DFT results

Fe5Co [No. 12] | r²SCAN | magnetisation 2.53 T | spin polarisation at Fermi level -51 %
CePuO5 [C2/c] | r²SCAN | magnetisation 0.21 T
Na3VSi4O11·H2O [No. 2] | r2SCAN+U | magnetisation 0.090 T
U3Co4Ge7 [No. 139] | r²SCAN | magnetisation 0.075 T | spin polarisation at Fermi level 0.0 %
TiCo2Ga5 [No. 139] | r²SCAN | magnetisation 0.076 T | spin polarisation at Fermi level 22 %
C10H12Br4Cl2CuN2O [P-1] | r2SCAN+rVV10 | magnetisation 0.027 T
ScHf2Ge2 [No. 127] | r²SCAN | magnetisation 0.090 T | spin polarisation at Fermi level 3 %
Sc2Ru5ZnSi2 [No. 127] | r²SCAN | magnetisation 0.11 T | spin polarisation at Fermi level -39 %